Calculated properties

Task: estimate the r2SCAN+rVV10 on rescaled PBEsol geometries result for a kink in the close-packed type-B ledge, whose riser is a triangular microfacet, on the (111) surface of Co [Fm$\bar{3}$m, No. 225] (derived from the unreconstructed high-index (13 15 7) face with one kink every 8.6 Å and 7.1 Å wide terraces) (remark: this method missed its lab check).
Answer: E$_{kink}$ 156 meV, average distance between independent, thermally generated kinks as estimated at 25 °C 53 nm, average distance between independent, thermally generated kinks as estimated at 200 °C 5.9 nm and average distance between independent, thermally generated kinks as estimated at 400 °C 2.0 nm

Task: estimate the RPBE on rescaled PBEsol geometries result for a kink in the A-type step on the (111) surface of Ir [Fm$\bar{3}$m, No. 225] (derived from the unreconstructed high-index (659) face with one kink every 9.5 Å and 8.9 Å wide terraces) (remark: the same calculation in r2SCAN+rVV10 missed its lab check; not converged with the slab's thickness or the k-mesh).
Answer: E$_{kink}$ 229 meV, average distance between independent, thermally generated kinks as estimated at 25 °C 1000 nm, average distance between independent, thermally generated kinks as estimated at 200 °C 37 nm and average distance between independent, thermally generated kinks as estimated at 400 °C 7.3 nm

Task: estimate the r2SCAN+rVV10 on rescaled PBEsol geometries result for a kink in a ledge lying along [011] on the (100) surface plane of Al [Fm$\bar{3}$m, No. 225] (derived from the unreconstructed high-index (29 $\bar{5}$ 3) face with one kink every 11.4 Å and 10.3 Å wide terraces) (remark: this method missed its lab check; not converged with the slab's thickness or the k-mesh).
Answer: E$_{kink}$ 146 meV, average distance between independent, thermally generated kinks as estimated at 25 °C 42 nm, average distance between independent, thermally generated kinks as estimated at 200 °C 5.4 nm and average distance between independent, thermally generated kinks as estimated at 400 °C 2.1 nm